Simulation summary

Crystal & Symmetry & System & Method & Remark & Isotropic ²⁹Si hyperfine coupling a [MHz] & Axial ²⁹Si hyperfine coupling b (A∥ = a + 2b) [MHz] \\
\hline
4H-SiC & P63mc & C on Si's site next to Mg on Si's site, 4H polytype, charge -1, spin 1/2, on the quasi-cubic site of Si and the quasi-cubic site of Si, about C1 symmetry, nucleus: Si with 4 C at 1.86 to 1.93 Å, 1.93 Å from the atom with the most spin, mean of 2 alike & PBEsol on HSE06 geometries & the isotropic part lacks core polarization & 19.1 & 0.26 \\